Computed values

r²SCAN run on AgPt2Ba5 (space group I4/mcm) finished: unscreened free-carrier plasma energy ħω_p = 1.84 eV, lowest principal unscreened plasma frequency = 1.64 eV, lowest bulk plasmon energy = 7.40 eV, plasmonic FOM (−Re ε/Im ε) at 633 nm = 0.26, solar-weighted absorptance of an optically thick sample = 46 %, visible light transmittance of a 10 nm film = 47 %
r²SCAN run on VCuGaAl (space group Pmmm) finished: unscreened free-carrier plasma energy ħω_p = 4.15 eV, lowest principal unscreened plasma frequency = 4.07 eV, lowest bulk plasmon energy = 17.58 eV, solar-weighted absorptance of an optically thick sample = 52 %, visible light transmittance of a 10 nm film = 26 %, energy width ΔE of the hyperbolic window = 0.00 eV
r²SCAN run on Al4W3 (space group I4/mmm) finished: unscreened free-carrier plasma energy ħω_p = 3.95 eV, lowest principal unscreened plasma frequency = 2.30 eV, lowest bulk plasmon energy = 20.29 eV, solar-weighted absorptance of an optically thick sample = 51 %, visible light transmittance of a 10 nm film = 34 %, energy width ΔE of the hyperbolic window = 0.00 eV
r²SCAN run on Mo5P4 (space group I4/m) finished: unscreened free-carrier plasma energy ħω_p = 3.55 eV, lowest principal unscreened plasma frequency = 2.44 eV, lowest bulk plasmon energy = 22.82 eV, solar-weighted absorptance of an optically thick sample = 47 %, visible light transmittance of a 10 nm film = 19 %, energy width ΔE of the hyperbolic window = 0.00 eV